DFT results

compound & symmetry & system & functional & remark & surface energy [J/m2] \\
\hline
Ag1 Ca1 P1(10$\bar{1}$1) slab & #194 & - & DFT-r2SCAN & - & 0.90 \\
Bi1 Rb1 Te3 Zn1(132) slab & #63 & - & r2SCAN+rVV10 & - & 0.36 \\
Br6 Cd1 Pb2(01$\bar{1}$2) slab & #147 & - & r2SCAN+rVV10 & perhaps lowered by a distortion & 0.21 \\
Sc4SbS3 & P63/mmc & (10-16) surface & DFT-r2SCAN & - & 0.94 \\
Cu2 Ge1 S4 Sr1(01$\bar{1}$2) slab & #154 & - & r2SCAN+rVV10 & - & 0.72 \\
La2 O7 Sc2 Sr1(101) slab & #139 & - & DFT-r2SCAN & - & 0.97 \\
Si2 Ta3 Ti1(110) slab & #42 & - & DFT-r2SCAN & - & 2.55 \\
Cu3 Nb1 O4(010) slab & #62 & differently terminated & DFT-r2SCAN & - & 0.57 \\
Cu2 Ge1 Se3(001) slab & #9 & - & DFT-r2SCAN & - & 0.35 \\
Ba1 Er2 Se4(100) slab & #62 & - & r2SCAN+rVV10 & - & 0.71 \\
Ir1 La8 O24 Sc7(11$\bar{1}$) slab & #2 & - & DFT-r2SCAN & - & 1.38 \\
Fe6CoSi & P4/mmm & (100) surface & DFT-r2SCAN & - & 2.37 \\
Cu3 Ta4(10$\bar{1}$1) slab & #191 & - & DFT-r2SCAN & - & 2.56 \\
Sn4 Ti5(0001) slab & #193 & - & DFT-r2SCAN & - & 1.30 \\
Na3 O4 V1(010) slab & #31 & - & DFT-r2SCAN & - & 0.42 \\
antiperovskite Fe$_3$PdN(111) slab & - & - & DFT-r2SCAN & - & 1.96 \\
Hf2ZnN & P63/mmc & (10-11) surface & DFT-r2SCAN & - & 1.76 \\
Al1 Mg1 Pt2(211) slab & #225 & - & DFT-r2SCAN & - & 1.43 \\
NaGe2N3 & Cmc21 & (010) surface & DFT-r2SCAN & - & 1.53 \\
C2 Mo1 U1(103) slab & #62 & - & DFT-r2SCAN & - & 2.42 \\
Bi1 In1 S3(001) slab & #62 & - & r2SCAN+rVV10 & - & 0.27 \\
Ni2 Te1(0001) slab & #164 & spin-unpolarized & r2SCAN+rVV10 & - & 0.24 \\
Cl6 H8 N2 Pt1(211) slab & #225 & - & r2SCAN+rVV10 & - & 0.25 \\
Ga4 O9 Sr3(01$\bar{1}$5) slab & #155 & - & DFT-r2SCAN & perhaps lowered by a distortion & 0.78 \\